orthorhombic BaMgSb2Sr in #36 was studied in DFT-PBEsol, where its hole mass (harmonic mean over directions) equals 0.333 m_e, its shear modulus (Hill average) equals 19.37 GPa, its Young's modulus (Hill average) equals 48.37 GPa, its Poisson's ratio (Hill average) equals 0.249 and its longitudinal speed of sound in a polycrystal equals 3.498 km/s.
Within DFT-r2SCAN, tetragonal InLiSe4Zn2 in #121 is found to have a lowest optical phonon at the zone centre (negative if imaginary) of 68.16 cm⁻¹.
tetragonal zirconium orthogermanate in #119 was studied in SevenNet-l3i5 (machine-learned potential), where its shear modulus (Hill average) equals 49.94 GPa, its Young's modulus (Hill average) equals 135.9 GPa, its elastic constant C11 equals 264.4 GPa, its elastic constant C12 equals 90.47 GPa, its elastic constant C13 equals 128.5 GPa and its elastic constant C33 equals 234.7 GPa.
tetragonal IrNb3Ru4 in #139 was studied in DFT-PBEsol, where its bulk modulus equals 265 GPa.
Within PET-MAD-S 1.6 (machine-learned potential), rhombohedral AgI6InNaY in #146 (+1% equibiaxial strain in (0001)) is found to have a lowest optical phonon at the zone centre (negative if imaginary) of 30.57 cm⁻¹.
InGa3N3As in Cm (+2% biaxial strain in the (010) plane) was studied in DFT-r2SCAN, where its lattice constant a equals 11.51 Å, its lattice constant b equals 3.420 Å, its lattice constant c equals 6.226 Å, its density equals 6.063 g/cm³, its mean distance to the nearest neighbour equals 2.055 Å and its shortest distance from As to its first shell of neighbours equals 2.354 Å.
Within PBEsol+DMFT, VWB2 in Amm2 (at 10 GPa) is found to have a theoretical band gap of 0.00 eV.
monoclinic Ag2In2S3Se in #6 was studied in HISS, where its energy of mixing from AgInS2 and AgInSe2 in the Pmn21 structure equals -0.026 meV/atom.
monoclinic PdV in #10 was studied in RPA@r2SCAN, where its formation energy equals -0.25 eV/atom.
monoclinic STe2Ti in #11 was studied in rVV10, where its volume equals 24.6 Å³/atom.
Within DFT-HSE06, tetragonal GaPt8 in #139 is found to have a theoretical band gap of 0.00 eV.
orthorhombic BaMgO2 in #63 was studied in DFT-HSE06, where its theoretical band gap equals 4.71 eV.